When ZrCl4 adsorbed on a full inhibitor layer of (dimethylamino)trimethylsilane (bound by SiMe3(NMe2) → SiC5H14N* + ½ H2; 2.0 per nm²) on clean W(110) (1.48 nm² surface unit cell) is calculated with r²SCAN+rVV10 (remark: not checked against measurements; the inhibitors move aside, over an unknown barrier), the molecular adsorption energy (negative if bound) is -1.77 eV. We ran HSE06-D3(BJ)//r²SCAN+rVV10 on MoF6 adsorbed on a full inhibitor layer of butylphosphonic acid (bound by BuPO3H2 + OH* → PC4H10O3* + H2O; 3.4 per nm²), less one molecule per cell, on amorphous SiO2 film surface with an areal OH density of 4.1/nm² (1.45 nm² surface unit cell) (remark: not checked against measurements; includes a rearrangement of the surface; one patch of a glass that a learned potential made; the slab has a lower form) and found that its molecular adsorption energy (negative if bound) is -0.97 eV. We ran ωB97M-V//r²SCAN+rVV10 on HfCl4 adsorbed on a full inhibitor layer of butanoic acid (bound by nPrCOOH + NH2* → C4H7O2* + NH3; 4.3 per nm²), less one molecule per cell, on amorphous Si3N4 with 4.3 NH2 and 4.3 NH per nm² (1.16 nm² cell) (remark: not checked against measurements; one patch of a glass that a learned potential made; the slab has a lower form) and found that its molecular adsorption energy (negative if bound) is -1.66 eV. When butanethiol adsorbed on aminated (001) surface of monoclinic HfO2 with bridging NH2 and OH densities of 3.8 and 3.8 nm⁻², respectively (1.06 nm² surface unit cell) is calculated with r²SCAN+rVV10 (remark: not checked against measurements; the slab has a lower form), the molecular adsorption energy (negative if bound) is -0.86 eV. We ran r²SCAN+rVV10 on tricarbonyl(trimethylenemethane)ruthenium adsorbed on a full inhibitor layer of acetylacetone (enol) (bound by Hacac + OH* → C5H7O2* + H2O; 3.6 per nm²) on amorphous Al2O3 film surface with an areal OH density of 7.2/nm² (1.11 nm² surface unit cell) (remark: not checked against measurements; one patch of a glass that a learned potential made; the slab has a lower form) and found that its molecular adsorption energy (negative if bound) is -0.57 eV. When tetrakis(ethylmethylamido)hafnium adsorbed on a full inhibitor layer of acetylacetone (enol) (bound by Hacac → C5H7O2* + ½ H2; 2.5 per nm²) on bare Ru(0001) (1.57 nm² cell) is calculated with rev-vdW-DF2//r²SCAN+rVV10 (remark: not checked against measurements), the molecular adsorption energy (negative if bound) is -0.99 eV. When isopropoxodimethylaluminium adsorbed on a full inhibitor layer of acetylacetone (enol) (bound by Hacac → C5H7O2* + ½ H2; 2.7 per nm²) on clean Cu(111) (1.48 nm² surface unit cell) is calculated with r²SCAN+rVV10 (remark: not checked against measurements; the inhibitors move aside, over an unknown barrier), the molecular adsorption energy (negative if bound) is -1.26 eV. We ran rev-vdW-DF2//r²SCAN+rVV10 on tetrakis(dimethylamido)hafnium adsorbed on a full inhibitor layer of butylphosphonic acid (bound by BuPO3H2 → PC4H10O3* + ½ H2; 5.9 per nm²), less one molecule per cell, on clean Mo(110) (1.54 nm² surface unit cell) (remark: not checked against measurements; the reference layer relaxed to a lower form) and found that its molecular adsorption energy (negative if bound) is -0.49 eV.